According to PBEsol, CoNiGeSi (010) in P2$_{1}$/m (9.8 Å film) has a density of states within about 0.2 eV of the Fermi level of 0.473 states/eV per atom.